- CsNiPdF6 (C2, monoclinic): r2SCAN+U average Cs Bader charge 0.96 e, average Ni Bader charge 1.49 e, average Pd Bader charge 1.59 e, average F Bader charge -0.67 e
- Tl2ZrI5Cl (I4mm, tetragonal): r2SCAN+rVV10 average Tl Bader charge 0.71 e, average Zr Bader charge 2.12 e, average I Bader charge -0.57 e, average Cl Bader charge -0.68 e
- NiPd2Cu3 (P-1, triclinic): r2SCAN average Ni Bader charge 0.17 e, average Pd Bader charge -0.33 e, average Cu Bader charge 0.16 e
- Pb3Fe2(PO4)4 (P2_1/c, monoclinic): r2SCAN+U average Pb Bader charge 1.52 e, average Fe Bader charge 2.07 e, average P Bader charge 3.87 e, average O Bader charge -1.51 e